Computed values

1. Nb1 P1 S1 (Immm, #71): r2SCAN magnetic moment per atom 0.00 μB/atom
2. Mo2 S6 Si1 (Aem2, #39), (160)-oriented surface: r²SCAN+rVV10 γ_surf 0.53 J m-2